Relaxed structures from a DFT study of Hf on Y's site next to a vacancy of O in Y2O3 (Ia-3); on the Y site with 6 O at 2.25 to 2.33 Å

They can include metastable forms, forms that only their symmetry keeps from distorting, and reference structures, such as a clean host or a free molecule. Many lattices were held, and may come from another functional. Learned potentials proposed many of the starting structures, and made any amorphous part.

A supercell with the defect (1 Hf, 95 O and 63 Y atoms, charge -1), relaxed in r2SCAN:
159
Lattice="0 -10.6089 -10.6089 -10.6089 10.6089 0 10.6089 0 -10.6089" pbc="T T T"
O 6.786 -6.681 -20.174
O 9.54 -9.124 -19.833
O 1.358 -1.05 -19.734
Y 7.613 -5.302 -18.564
Y -2.313 0.001 -18.553
Y 5.297 -2.643 -18.245
Y -0.003 2.653 -18.228
O 9.219 -6.35 -17.396
O 3.927 -4.263 -17.41
O 1.369 1.034 -17.399
O 6.34 -6.802 -17.292
O 1.044 -3.82 -17.291
O -1.035 -1.496 -17.287
O 6.793 -3.923 -16.962
O 3.812 -1.385 -16.96
O -1.504 1.373 -16.94
Y 7.926 -7.62 -15.884
Y 0.014 -5.314 -15.905
Y 5.312 -5.327 -15.894
Y 2.66 -3.001 -15.916
Y -2.643 -2.32 -15.913
Y -0.003 0.001 -15.91
Y 5.301 -0.003 -15.915
Y 2.648 2.302 -15.913
O 3.803 -6.718 -14.869
O -1.485 -3.942 -14.87
O 9.123 -3.917 -14.859
O 1.498 -1.381 -14.873
O -3.852 1.359 -14.864
O 3.867 -9.701 -14.479
O 4.268 -3.812 -14.537
O -4.244 -1.513 -14.543
O 6.357 -1.491 -14.535
O 1.042 1.489 -14.531
O -1.042 3.81 -14.531
O 6.683 -6.338 -14.414
O 1.384 -4.257 -14.424
O -1.372 -1.055 -14.419
O 3.925 1.039 -14.414
Y 0.005 -2.657 -13.604
Y 5.187 -8.051 -13.521
Y -2.306 -5.306 -13.255
Y 3.015 -5.297 -13.26
Y -2.988 0.001 -13.259
Y 2.306 0 -13.261
Y 7.602 0.004 -13.262
Y -2.316 5.306 -13.268
Hf 2.505 -10.344 -13.057
Y -0.012 -7.97 -12.898
Y -5.323 -2.646 -12.941
Y 5.308 -2.644 -12.914
Y 0.004 2.656 -12.917
O -6.761 -1.044 -12.184
O 1.395 -6.367 -12.12
O -3.931 -4.26 -12.114
O 6.704 -4.229 -12.1
O 3.927 -1.029 -12.102
O -1.352 1.04 -12.109
O 1.387 4.269 -12.107
O 4.347 -6.649 -12.006
O -1.048 -3.813 -11.99
O 1.043 -1.491 -11.992
O -4.165 1.517 -11.996
O 6.329 1.495 -11.984
O 4.262 3.819 -11.99
O -1.008 6.825 -11.981
O -1.493 -6.689 -11.653
O 3.818 -3.885 -11.652
O -3.861 -1.366 -11.673
O 1.502 1.383 -11.652
O -1.478 3.939 -11.653
O 1.381 -9.257 -11.619
O 6.797 -1.367 -11.645
Y 2.766 -7.689 -10.744
Y -5.398 0.116 -10.699
Y 0.019 -5.322 -10.601
Y 5.316 -5.272 -10.595
Y -2.664 -2.978 -10.618
Y -7.975 -2.298 -10.628
Y 2.648 -2.302 -10.608
Y 0 0.001 -10.609
Y 5.292 0.001 -10.6
Y 10.568 -0.017 -10.614
Y -2.64 2.322 -10.604
Y 7.942 2.307 -10.602
Y 2.656 2.997 -10.609
Y 0.007 5.307 -10.613
Y -2.644 7.617 -10.61
O 1.494 -3.927 -9.578
O -1.495 -1.374 -9.579
O 3.796 1.374 -9.551
O -3.796 3.944 -9.556
O 1.499 6.688 -9.57
O -6.817 1.392 -9.468
O -1.509 9.22 -9.547
O -6.374 -1.481 -9.272
O 1.028 -6.817 -9.243
O -4.264 -3.811 -9.239
O 4.258 -1.496 -9.231
O -1.034 1.49 -9.231
O 1.045 3.815 -9.232
O -6.666 4.249 -9.152
O -4.225 6.817 -9.223
O -1.382 -4.256 -9.119
O 1.373 -1.039 -9.122
O 6.671 1.043 -9.108
O -3.943 1.068 -9.14
O 3.924 4.263 -9.119
O -1.365 6.341 -9.116
Y 0.007 -2.646 -8.277
Y 5.293 2.648 -8.294
Y -5.305 2.656 -8.29
Y 0 7.953 -8.295
Y 2.306 -5.35 -7.996
Y -7.624 -0.004 -7.954
Y -2.332 0.005 -7.972
Y -2.983 5.304 -7.954
Y 2.31 5.303 -7.953
Y 2.976 -0.028 -7.928
Y -0.006 2.654 -7.615
Y -5.294 7.943 -7.621
O -3.944 -1.04 -6.802
O 1.364 1.073 -6.779
O -1.37 4.266 -6.789
O -6.671 6.316 -6.83
O -3.912 9.546 -6.802
O 1.051 -3.877 -6.717
O -1.09 -1.476 -6.701
O -6.344 1.494 -6.657
O 4.256 1.476 -6.678
O -4.249 3.809 -6.678
O 3.848 -1.424 -6.378
O -1.499 1.379 -6.359
O -9.121 3.908 -6.346
O 1.498 3.917 -6.34
O -3.805 6.673 -6.342
Y -7.956 7.6 -5.353
Y -0.002 -5.302 -5.307
Y -2.646 -2.31 -5.309
Y 0.013 -0.003 -5.293
Y 2.652 2.276 -5.298
Y -2.651 2.99 -5.306
Y -5.304 5.297 -5.313
Y -5.305 10.569 -5.312
O -3.815 1.378 -4.262
O -6.799 3.92 -4.262
O -1.023 3.782 -3.929
O -6.339 6.776 -3.947
O -1.35 -1.03 -3.807
O 1.153 1.371 -3.801
O -3.919 4.255 -3.81
O -9.219 6.391 -3.819
Y 0.029 -2.615 -2.978
Y -5.309 2.652 -2.999
Y -7.609 5.315 -2.665
O -1.421 1.045 -1.486
O -9.51 9.234 -1.432
O -6.802 6.691 -1.05
Y -5.307 5.312 -0.004
